Q: What does r2SCAN ΔSCF on r2SCAN+rVV10 geometries give for a Ta atom (in F4Ta; bonded to 4 F, and to 3 O of the surface) of reacted TaF5 (split into F4Ta (on Hf and O) and F (on Hf)) on bare (-111) surface of monoclinic HfO2 (coverage 0.76 per nm²) (remark: not checked against measurements; other products may be lower; less sure for a transition metal in a compound)?
A: The shift in Ta 4f7/2 core ionisation energy relative to tantalum attached to 5 F in TaF5 gas is -3.45 eV, the initial-state contribution to the Ta 4f7/2 core-level shift relative to Ta bonded to 5 F in gas-phase TaF5 is -1.31 eV and the final-state effect on the Ta 4f7/2 core-electron binding energy shift from Ta bonded to 5 F in gaseous TaF5 is -2.14 eV.

Q: What does r2SCAN ΔSCF on r2SCAN+rVV10 geometries give for a surface Ta atom (bonded to 5 N, and to Cl of the adsorbate; 0.7 Å below the adsorbate-free surface's top heavy atom; one of 2 alike) beside intact adsorbed TiCl4 on clean (100) facet of the cubic polymorph of TaN (distorted structure) (coverage 0.65 per nm²) (remark: its lab check passed, but had no case like this; the thin slab distorts; the surface is metastable, as it has a lower form; the slab is probably too thin, so it may be 0.4 eV off)?
A: The Ta 4f7/2 core-level shift with respect to the substrate line is 0.08 eV, the Ta 4f7/2 initial-state shift vs. the substrate line is -0.03 eV and the Ta 4f7/2 final-state shift vs. the substrate line is 0.11 eV.

Task: estimate the HSE06 ΔSCF on r2SCAN+rVV10 geometries result for a Ta atom (in C6H18N3Ta; bonded to 3 N, and to 2 O of the surface) of the adsorbed product of the step O-H* + O-Ta(NMe2)4* → (O)2Ta(NMe2)3* + HNMe2 (earlier: Ta(NMe2)5 binds at O-H and loses NMe2 as HNMe2) on non-crystalline Ta2O5 carrying 4.7 OH per nm² of surface (coverage 0.79 per nm²) (remark: not checked against measurements; one small patch, and a learned potential made the glass; the surface is metastable, as it has a lower form; the product may have lower forms; less sure for a transition metal in a compound).
Answer: Ta 4f7/2 binding energy shift with respect to the Ta atom bonded to 5 N in Ta(NMe2)5 vapour 0.95 eV